Computed values

Q: What does DFT-r2SCAN give for ScGaO3 (space group C2/m)?
A: The magnetic moment per atom is 0.0 μB/atom.